Computed values

With MACE-MPA-0 (machine-learned potential), we obtain for MnPtNi6 (No. 123) a formation energy from the elements of -0.1 eV per atom. In the lab, BiNbO4 (phase not stated) shows a band gap of 2.6 eV. Calculations on BiNbO4 (Cmmm) with PW91 yield a theoretical bandgap energy of 1.4 eV.